Calculated properties

## CoPt<sub>2</sub>PdSi<sub>4</sub> (cobalt platinum palladium silicide) in No. 6
DFT-PBE results
density of states within about 0.2 eV of the Fermi level: 0.299 states/eV per atom

## SrPd<sub>2</sub>As<sub>2</sub> (strontium palladium arsenide) in No. 139, under 4 GPa pressure
DFT (LDA) results
density of states within about 0.2 eV of the Fermi level: 0.352 states/eV per atom

## Zr2HfC3 in P-3m1, on the lattice of Zr2TiC3
PW91 results
density of states within about 0.2 eV of the Fermi level: 0.142 states/eV per atom

## Ba<sub>2</sub>ZrNbO<sub>6</sub> (barium zirconium niobium oxide) in No. 123
DFT-PBEsol results
density of states within about 0.2 eV of the Fermi level: 0.241 states/eV per atom

## Li<sub>2</sub>CrTe<sub>2</sub> (lithium chromium telluride) in No. 115
DFT-PBEsol results
density of states within about 0.2 eV of the Fermi level: 0.394 states/eV per atom
spin polarisation near the Fermi level: 100 %
largest spin moment on one atom: 4.214 μB

## SnPtTe<sub>4</sub> (tin platinum telluride) in No. 156
PBE+rVV10L results
density of states within about 0.2 eV of the Fermi level: 0.442 states/eV per atom

## Ti<sub>2</sub>YScO<sub>6</sub> (titanium yttrium scandium oxide) in No. 156, under 3 GPa pressure
SCAN results
density of states within about 0.2 eV of the Fermi level: 0.369 states/eV per atom
spin polarisation near the Fermi level: 100 %
largest spin moment on one atom: 0.951 μB

## TaMoSiN in No. 160, under 1.5 GPa pressure
WC results
density of states within about 0.2 eV of the Fermi level: 0.488 states/eV per atom
mean Fermi velocity: 3.915 10⁵ m/s